First-principles data

With DFT (PBEsol), we obtain for LiPdH₂ (P4/mmm) a mean atomic volume of 7.7 Å³ per atom.